zinc(II) oxide (No. 186), 90° 1/3⟨1-100⟩ partial dislocation on the basal plane, b = 1/3⟨1-100⟩, line direction ⟨11-20⟩, slip plane (0001), lowest-energy core structure found, dislocation dipole array with core separation 15 Å
functional: dielectric-dependent r2SCAN hybrid on r2SCAN geometries
remark: the same calculation in HSE06 missed its lab check; the cell has little or no gap, so it may not be converged; an electronic state is unsure
highest filled level above the bulk valence band (over both cores, with a bulk gap of 3.36 eV): 2.01 eV
lowest empty level above the bulk valence band (over both cores, with a bulk gap of 3.36 eV): 2.59 eV

SiGe (F-43m) with Ga on 3.7% of the Si sites (8.7×10²⁰ cm⁻³), ordered alloy, periodic array of neutral dopants, at the undoped r2SCAN lattice, no spin-orbit coupling
functional: LAK on r2SCAN geometries
remark: not checked against measurements
number of free holes per dopant: 1

wurtzite-type AlN with scandium substituted on 16.7% of the cation sites, film orientation (0001), +3% biaxial strain, single quasi-random Al<sub>40</sub>Sc<sub>8</sub>N<sub>48</sub> supercell, mono-domain
functional: DFT-LDA
remark: not checked against measurements
piezoelectric constant d33,f of a clamped film (along its normal): 17.72 pm/V

CNH(ads) → CN(ads) + H(ads) on C54-TiSi<sub>2</sub>(131) (Si/Ti termination, a < b < c)
functional: rev-vdW-DF2
N-H distance in the transition state (breaking bond): 1.44 Å
magnitude of the transition state's imaginary frequency (rigid slab): 1063 cm-1
net Bader charge on the adsorbate in the transition state: -1.75 e
zero-point correction to the forward barrier: -0.17 eV

amorphous InGaZnO<sub>4</sub>, O atom (bonded to 2 In, 1 Ga and 1 Zn; 3.24 Å from the defect) at an O vacancy holding one H (charge +1; as H on metal; the missing O was bonded to 2 Ga and 1 Zn; nearest metals Zn at 2.2 Å, Ga at 2.2 Å, Ga at 2.4 Å, Zn at 2.8 Å and Ga at 3.2 Å)
functional: LAK on r2SCAN geometries
remark: such values missed their lab check; a learned potential made the glass
quadrupole coupling C_Q of ¹⁷O: -3.00 MHz

oxygen interstitial in a-Ga<sub>2</sub>O<sub>3</sub>, site where the 0 charge state forms a peroxide anion, each O coordinated to two Ga, at 1.93 and 2.05 Å for one O and 1.85 and 2.02 Å for the other
functional: HSE
remark: a learned potential made the glass; not checked against measurements, and a related check on crystals missed; one site in one model
transition level above valence band (0/-2): 1.85 eV

InP (F-43m) with Cd on 3.7% of the In sites (7.3×10²⁰ cm⁻³), periodic array of neutral dopants, at the undoped r2SCAN+rVV10 lattice, no spin-orbit coupling
functional: HSE06 on r2SCAN geometries
remark: this method missed its lab check
rise of the absorption edge (undoped host with as many holes in rigid bands): 0.382 eV
optical effective mass (undoped host with as many holes in rigid bands): 0.500 m_e
unscreened plasma energy (undoped host with as many holes in rigid bands): 1.42 eV

gaseous InMeCl2, name: dichloro(methyl)indium
functional: binary-encounter-Bethe (BEB) theory on Hartree-Fock orbitals with an ωB97M-V threshold
remark: not checked against measurements
total electron-impact ionization cross section at 100 eV: 12.3 Å²
total electron-impact ionization cross section at 200 eV: 9.85 Å²
total electron-impact ionization cross section at 500 eV: 5.88 Å²
total electron-impact ionization cross section at 1000 eV: 3.60 Å²

In-Ga-O in the amorphous phase (In:Ga at. ratio 3:1), O atom (bonded to 3 In and 1 Ga; 2.91 Å from the defect) at an O vacancy holding two H (charge +2; as one H on metal and a hydroxyl; the missing O was bonded to 3 In; nearest metals In at 1.8 Å, In at 2.2 Å, In at 2.3 Å, In at 3.7 Å and In at 3.7 Å)
functional: r²SCAN
remark: such values missed their lab check; a learned potential made the glass
quadrupole coupling C_Q of ¹⁷O: 3.22 MHz
field-gradient asymmetry η: 0.84

a-Si<sub>3</sub>N<sub>4</sub> surface bearing 4.3 NH<sub>2</sub> groups and 4.3 NH groups per nm², HfCl4 adsorbed on a full inhibitor layer of benzotriazole (bound by benzotriazole + NH2* → C6H4N3* + NH3; 3.4 per nm²), less one molecule per cell,, cell footprint 1.16 nm²
functional: transition-state theory on r2SCAN+rVV10
remark: not checked against measurements; one patch of a glass that a learned potential made; the slab has a lower form; with estimated vibrations
Arrhenius activation energy of molecular desorption (250 °C): 1.30 eV
log10 of the prefactor of molecular desorption in s⁻¹ (250 °C): 18.8
log10 of the rate constant of molecular desorption in s⁻¹ (150 °C): 3.4
log10 of the rate constant of molecular desorption in s⁻¹ (250 °C): 6.3
log10 of the rate constant of molecular desorption in s⁻¹ (350 °C): 8.3

fifth transition state in the aqueous cleavage of the Si-N bond of Si(NHSiH3)F2-NHSiH3 (a cluster model of silicon nitride) by water (helped by H3PO4), 3 further explicit waters, etchant at 1 mol/L, associative path; at this point: H transfer
functional: ωB97M-V/SMD//B3LYP-D4
Si-N Wiberg bond order (bond to the leaving group): 0.46
intrinsic atomic orbital charge on the central Si: 1.87 e
intrinsic atomic orbital charge on the leaving N: -0.92 e

Cu-terminated θ-CuAl2(100) with a flat, clean surface, single primitive cell in the surface plane, no lateral supercell
functional: r²SCAN
remark: not checked against measurements
fraction of electrons reflected into another band: 0.26

β-Ga2O3 (C2/m) with Hf on 2.5% of the Ga sites (9.5×10²⁰ cm⁻³), periodic array of neutral dopants, site beside 6 O, at the undoped r2SCAN lattice, no spin-orbit coupling
functional: r²SCAN
remark: not checked against measurements
Fermi level above the conduction band edge: 1.021 eV

isolated neutral Re–Bi atom pair, lowest state found, impact parameter b = 0, vs. E<sub>cm</sub>
functional: scalar-relativistic PBE0
remark: not checked against measurements; lacks spin-orbit coupling, which matters here
distance of closest approach (at 1 eV): 2.088 Å
distance of closest approach (at 3 eV): 1.995 Å
distance of closest approach (at 10 eV): 1.820 Å
distance of closest approach (at 30 eV): 1.598 Å
distance of closest approach (at 100 eV): 1.305 Å

O vacancy decorated with 2 H atoms close to the a-Al<sub>2</sub>O<sub>3</sub>/bixbyite-In<sub>2</sub>O<sub>3</sub>(001) interface, within non-crystalline Al<sub>2</sub>O<sub>3</sub>, 1.9 Å from interface no. 1
functional: HSE
remark: one site in one model; includes a wider rearrangement of the stack; a lower structure may be missing; the passivant doesn't stay bonded at the defect; not checked against measurements
passivation reaction energy (negative if exothermic) exchanging atoms with H2 molecules (Fermi level at mid-gap of bixbyite In2O3): -2.70 eV

substrate-free Hf<sub>0.5</sub>Zr<sub>0.5</sub>O<sub>2</sub> film with a thickness of 8 cation layers, cut parallel to the (101) plane of the polar Pca21 crystal, polar axis along c, alternating Hf/Zr layers, 1 F⁻ added to the positive face and 1 F substituted for O on the negative face per 1×2 cell (74 Å²)
functional: one-shot HSE06 on r2SCAN+rVV10 orbitals and geometries
remark: not checked against measurements; the k-mesh can miss a band edge
electron affinity (from the bulk band edge, polarization's positive face): 2.13 eV
electron affinity (from the bulk band edge, polarization's negative face): 2.68 eV

OsCp2 adsorbed on hydroxylated α-Al2O3(0001), with 15.3 bridging OH per nm², coverage 0.73 per nm², intact
functional: r2SCAN+rVV10
deformation energy of the surface: 0.03 eV
deformation energy of the adsorbate: 0.02 eV
interaction energy of the deformed adsorbate and surface: -0.90 eV
nonlocal dispersion term of the adsorption energy: -0.46 eV

rhombohedral LaAlO3 (R-3c), interstitial H, in its lowest form at each charge
functional: r²SCAN
remark: not checked against measurements
transition level above valence band (+1/-1): 3.43 eV

Al in place of one Si atom 4.4 Å below the Si-terminated tetragonal WSi2(112) surface
functional: BEEF-vdW on rescaled rev-vdW-DF2 geometries
remark: the same calculation in rev-vdW-DF2 missed its lab check on pure metals
substitution energy (Al taken from solid Al, Si returned to solid Si): 0.18 eV

amorphous SiO<sub>2</sub> bearing 1.4 free OH groups per nm², ligand transfer O* + Hhfac → O-H* + hfac*, which hands hfac to a top Si atom (originally bonded to 4 O), simulation cell with a 1.45 nm² cross-section parallel to the surface
functional: rev-vdW-DF2//r2SCAN+rVV10
remark: not checked against measurements; a higher saddle may lie on the way; one patch of a glass that a learned potential made; other bonds change too; the barrier may be largely the molecule's release from another site; the site is in a strained three-membered ring; the surface is metastable, as it has a lower form
reverse barrier: 1.24 eV

Ga-Zn-O in the amorphous phase (Ga:Zn at. ratio 2:1), Ga atom (bonded to 4 O; 3.91 Å from the defect) at interstitial H (charge -1; as H on metal; nearest metals Ga at 1.6 Å, Ga at 2.1 Å, Ga at 2.9 Å, Zn at 3.1 Å and Zn at 3.2 Å)
functional: r²SCAN
remark: not checked against measurements; a learned potential made the glass; usually not the lowest form at this charge; includes a lasting rearrangement of the glass; without the cell's charged background, about 0.2 eV higher per unit of positive charge; with the core hole its sign may differ
initial-state Ga 1s binding-energy shift (relative to its element's mean in the defect-free film): 0.26 eV
initial-state Ga 1s binding-energy shift (relative to the same atom without the defect): 0.06 eV

gas-phase reaction MoEt4 → MoHEt3 + C2H4
functional: PBE0-D3(BJ)
magnitude of the transition state's imaginary frequency: 576 cm-1
C-H distance in the transition state (breaking bond): 1.868 Å
Mo-C distance in the transition state (breaking bond): 2.352 Å
Mo-H distance in the transition state (forming bond): 1.679 Å

aluminium (No. 225), isolated 3.91 nm thick (111) slab, 17-atomic-layer-thick film
functional: PBEsol on rescaled r2SCAN geometries
remark: not checked against measurements
excess energy over the bulk crystal (0 K): 0.049 eV/atom
excess energy per nominal surface area (0 K): 0.96 J/m²

zinc-blende InP (F-43m), interstitial N
functional: r2SCAN+rVV10
remark: this charge state isn't settled
distance from the N atom to its nearest neighbour, P (charge +1): 1.62 Å